First-principles data

With r²SCAN+rVV10, we obtain for Y-doped polar orthorhombic Hf₀.₂₅Zr₀.₇₅O₂ (Pca2₁) with Y on 12.5% of cation sites and charge-compensating vacancies on 3.12% of O sites (at zero stress, one Zr₂₁Hf₇Y₄O₆₂ SQS realization, spatially uniform switching, roles of polar and spacer layers exchanged) (remark: not checked against measurements; a more distorted form of the stress-free polar phase is lower) a polarization switching barrier of 29.3 meV per formula unit, a ΔE between final and initial polarization states, E_final − E_initial, with dopants kept on their original sites of 23.3 meV per formula unit and a ferroelectric polarization Ps along c, half of the total reversal 2P_s of 40.9 μC/cm².

Calculations on the etch step PF3(g) → F (on 1 In) + PF2 (on 1 P) (PF3 breaking its P-F bond) on unpassivated InP(110) surface (1.47 nm² supercell) with RPBE//r²SCAN+rVV10 (remark: not checked against measurements) yield an energy of adsorption before the reaction step (negative if bound) of 0.11 eV and an energy of reaction, separated reactants to product of 0.40 eV.

Calculations on an O atom (bonded to 3 Ga; 3.45 Å from the defect) at interstitial H (charge -1; as a hydroxyl; nearest metals Ga at 2.4 Å, Ga at 2.6 Å, Zn at 2.7 Å, Ga at 2.8 Å and In at 3.0 Å) in amorphous oxide with a metal composition of In:Ga:Zn = 1:4:1 with LAK on r²SCAN geometries (remark: such values missed their lab check; a learned potential made the glass; it may ionize in a larger cell; metals trap two of the electrons, and in HSE06 such forms are almost never as stable as charge +1) yield an electric quadrupole coupling constant C_Q of the O-17 nucleus of 4.86 MHz.

With r²SCAN+rVV10, we obtain for the band of the symmetric Mo-O stretch of O bonded to Mo (one mode per cell) at the reacting site after the step O-H* + MoO2Cl2 → O-MoO2Cl* + HCl on 4H-SiC(0001), with one OH on each top Si atom (1.0 nm² cell) (remark: an idealized termination; the product may have lower forms) a wave number (harmonic) of 1025 1/cm and a harmonic wavenumber after deuteration (H → D) of 1026 1/cm.

Calculations on an F atom (in F5Mo; bonded to Mo; one of 3 alike) of reacted MoF6 (split into F5MoO (with O from the slab, on In) and F (on In)) on fluorinated bixbyite-type In₂O₃(111) with 3.4 F atoms/nm² in bridge sites (θ = 0.56 nm⁻²) with HSE06 ΔSCF on r²SCAN+rVV10 geometries (remark: not checked against measurements; other products may be lower; less sure, as electrons probably drifted into a level that the hole pulls down) yield an EB(F 1s) − EB(F 1s, F bonded to Mo in MoF₆ gas) of -1.92 eV.

With DFT-HSE06, we obtain for a Cu–N defect pair (Cuᵢ–N_O) in α-Al₂O₃ (charge -1, spin 1/2, about C1 symmetry, nucleus: O with 4 Al at 1.85 to 2.00 Å, 1.9 Å from the atom with the most spin) (remark: this charge is never the stable one) an atomic p spin population ρp (PAW sphere) of 0.009 electrons.

Calculations on Mn-substituted 4H-SiC (P63mc, dopant concentration 7.6×10²⁰ cm⁻³, 1.56% of Si positions) (uncharged dopants in a regular array, each on a quasi-cubic site next to 4 carbon atoms, r2SCAN lattice as before doping, 3m symmetry at the dopant, SOC ignored) with HSE06 on r²SCAN geometries (remark: not checked against measurements; another form is close in energy, and other methods may prefer it) yield a calculated Eg(doped) − Eg(undoped), taken between host-like band edges of 0.073 eV.

With DFT (LDA), we obtain for a bilayer of GaSe-type GaInS2 (S-Ga-In-S from the bottom) on PtSe2 in AbC AccA stacking (stacking order: bottom → top, anions: uppercase, in-plane lattices: strained to match) (remark: not checked against measurements) a van der Waals gap (distance between facing atomic planes) of 2.828 Å, an electrostatic potential difference (vacuum above minus vacuum below) of -198.3 mV, an in-plane rigid-layer mode frequency of 18.7 1/cm and an interlayer breathing frequency ωLB in the rigid-layer model of 27.1 1/cm.